Calculated properties

With rev-vdW-DF2, we obtain for gaseous Ti(C9H15N2)(C5H4tBu)Cl2 (C9H15N2 has SMILES CC(C)c1cc(C(C)C)[n-]n1) (from the crystal with space group C2/c, 4 formula units per primitive cell) a net dipole moment of 4.37 D, an average length of the Ti–Cl bonds of 2.276 Å, an average length of the Ti–N bonds of 2.031 Å and an average length of the Ti–C bonds of 2.379 Å. With r2SCAN with semicore states, we obtain for an O atom (bonded to 2 In and 1 Ga at 1.89 to 2.09 Å) in amorphous InGaZnO4 of low density (4.75 g/cm³) (defect-free, quenched sample 6) (remark: such values missed their lab check; a learned potential made the glass) an oxygen-17 quadrupolar coupling C_Q of 4.03 MHz. Calculations on a slab model of the orthorhombic Pca21 Hf0.5Zr0.5O2 (010) surface (free-standing, 6 cation layers) (polar axis c, Hf and Zr in alternate planes, with 1 × (3 O replaced by 2 N) on each face per 27 Å² cell) with r2SCAN+rVV10 (remark: not checked against measurements) yield a surface formation energy (mean of both faces, relative to the crystal and free NH3 and H2O at 0 K) of 5.30 J m⁻², an energy with respect to the bulk monoclinic (P21/c) phase and isolated NH3 and H2O molecules at 0 K of 1502.4 meV per cation, an E(parent bulk) − E(monoclinic P21/c bulk) of 38.7 meV per cation, a ΔE per 3 O → 2 N substitution (vs. bare film, NH3 in, H2O out, negative if favorable) of 5.133 eV, an absolute value of the vacuum-level discontinuity across the film of 1.37 eV and a ΔIP vs. bare film (bulk VBM reference, mean of both surfaces) of -0.99 eV. With r2SCAN meta-GGA, we obtain for a Zn atom (bonded to 4 O; to 5 O without the defect; 2.24 Å from the defect) at an O vacancy (charge +2; the missing O was bonded to 2 Ga and 1 Zn; nearest metals Zn at 2.2 Å, Ga at 2.3 Å, Ga at 2.3 Å, Ga at 3.0 Å and Ga at 3.2 Å) in In-Ga-Zn oxide (amorphous, 1:2:1 metal atomic ratio) (remark: not checked against measurements; a learned potential made the glass; without the cell's charged background, about 0.2 eV higher per unit of positive charge; with the core hole its sign may differ) an initial-state chemical shift of the Zn 1s binding energy from its mean in the defect-free film of 0.54 eV and an initial-state chemical shift of the Zn 1s XPS binding energy from the same atom's defect-free value of 0.67 eV. With r2SCAN meta-GGA, we obtain for a Zn atom (bonded to 5 O; 3.87 Å from the defect) at an O vacancy holding one H (charge -1; as H on metal; the missing O was bonded to 2 In and 1 Ga; nearest metals Ga at 1.8 Å, In at 1.8 Å, In at 2.0 Å, Ga at 3.2 Å and Ga at 3.2 Å) in In-Ga-Zn oxide (amorphous, 1:3:2 metal atomic ratio) (remark: such values missed their lab check; a learned potential made the glass; it may ionize in a larger cell; metals trap two of the electrons, and in HSE06 such forms are almost never as stable as charge +1) a ⁶⁷Zn quadrupole coupling C_Q (eQV_zz/h) of -15.3 MHz and a η (EFG) of 0.26. Calculations on the aqueous cleavage of the Ge-H bond of GeH(GeH3)2-H (a cluster model of germanium) by two HF (3 further explicit waters, etchant at 1 mol/L, its parts already together, direct path with no adduct) with ωB97M-V/SMD//B3LYP-D4 (remark: this method missed its lab check; ωB97M-V's barriers for Ge and SiGe are far above those from measured etch rates) yield a gas-phase electronic term ΔE‡_gas of the Gibbs energy of activation at 25 °C of 119.2 kJ mol⁻¹, a solvation part of ΔG_act (continuum model, T = 25 °C) of -31.0 kJ mol⁻¹, a ZPE contribution to ΔG‡ at 25 °C of -3.0 kJ mol⁻¹, a finite-temperature enthalpy correction to the Gibbs free energy barrier (without ZPVE) at 25 °C of 1.8 kJ mol⁻¹ and an entropic contribution (−TΔS‡) to the Gibbs free energy of activation at 25 °C of 52.1 kJ mol⁻¹. Calculations on a free pair of neutral silver and lead atoms (lowest state found, head-on (180° c.m. scattering), c.m. energies) with scalar-relativistic PBE0 (remark: not checked against measurements; lacks spin-orbit coupling, which matters here) yield an apsis of the collision at 1 eV of 2.100 Å, an apsis of the collision at 3 eV of 1.985 Å, an apsis of the collision at 10 eV of 1.784 Å, an apsis of the collision at 30 eV of 1.552 Å and an apsis of the collision at 100 eV of 1.278 Å. With r2SCAN with half a core hole, we obtain for an O atom (neighbours In at 2.06 Å (which has 6 O), In at 2.07 Å (6 O), In at 2.10 Å (5 O)) in In-Ga-Zn oxide (amorphous, 5:1:3 metal atomic ratio) (pristine, quenched model 4, 1 eV broadening, energies calibrated against the measured ZnO peak) (remark: such values missed their lab check; a learned potential made the glass) an oxygen K-edge XAS onset (0.25 Mb cross-section threshold) of 531.35 eV, an intensity-weighted mean energy of the O K-edge absorption (528–548 eV) of 538.52 eV, an E_peak (O K-edge XAS, peak 1 of 3) of 533.5 eV, an O K-edge NEXAFS peak energy (2nd peak out of 3) of 539.0 eV and an O K-edge absorption peak energy (3rd of 3 peaks) of 546.8 eV. Calculations on near-interfacial V_O in an amorphous Al2O3/InGaZnO4 bilayer, both layers amorphous (0.6 Å into the amorphous Al2O3 from interface 1, total charge 0, reaction: the O vacancy + H2 → 2 H on its cations) with HSE06 hybrid DFT (remark: one path at one site in one model; an end point may not be fully relaxed; may include a change elsewhere in the stack; its electrons have left the vacancy; not checked against measurements) yield an E_TS − E(site⁰) − E(H2, gas) of 0.10 eV and a FS energy referenced to the separated reactants, neutral site and gas-phase H2 of -0.79 eV. With DFT (PBEsol), we obtain for Sb_Ru at an edge ⟨a⟩ dislocation with a prismatic glide plane in Ru in P6_3/mmc (b = 1/3⟨11-20⟩, ξ ∥ [0001], gliding on (1-100), periodic images of the defect 8.5 Å apart along the line) a shortest bond length of Sb at the dislocation core of 2.63 Å, a q_Löwdin(Sb) at the dislocation core of 0.03 e, a core-centre distance of the minimum-energy site of 1.7 Å and a percentage excess in Voronoi volume at its preferred site in the pristine core of 21.2 %. With RPBE on rescaled r2SCAN geometries, we obtain for an unsupported 1.82-nm-thick nanosheet with (110) faces, made of NiAl in Pm-3m (thickness of 9 atomic planes) an electronic density of states at the Fermi energy, N(E_F) of 0.464 states/(eV atom). Calculations on a slab model of the orthorhombic Pca21 ZrO2 (011) surface (free-standing, 8 cation layers) (polar axis: c, adsorbed H2O: 5 per face, cell area: 38 Å²) with LDA on r2SCAN+rVV10 geometries (remark: not checked against measurements) yield an E(parent bulk) − E(monoclinic P21/c bulk) of 40.1 meV per cation. Calculations on 2H-MoSe2 (P63/mmc) with Nb on 4.17% of the Mo sites (6.7×10²⁰ cm⁻³) (bulk layered crystal, periodic array of neutral dopants, at the undoped r2SCAN+rVV10 lattice, no spin-orbit coupling) with r2SCAN on r2SCAN+rVV10 geometries (remark: the same calculation in HSE06 missed its lab check) yield a rigid-band optical effective mass of the undoped host along the c axis at the same hole density of 1.31 m0 and an optical effective mass perpendicular to the c axis of the undoped host in the rigid-band approximation at the same hole concentration of 0.895 m0. Calculations on SiH on W(110) with rev-vdW-DF2 (remark: this method missed its lab check) yield a ΔE_form (ref. SiH4(g) and H2(g)) of -1.68 eV. With ωB97X-D3(BJ), we obtain for gaseous OMCTS (name: octamethylcyclotetrasiloxane) a ZPE of 8.728 eV. With ωB97M-V/SMD//B3LYP-D4 with 12 explicit outer waters, we obtain for the acid dissociation [MoO2F2(H2O)2] ⇌ [MoO2F2(OH)(H2O)]⁻ + H⁺ in water (remark: this method missed its lab check; the method's mean absolute error on like measurements is 1.6 log units) an acid dissociation constant (pKa) at 25 °C of 4.4 and a ΔG° of reaction at 25 °C of 24.9 kJ mol⁻¹.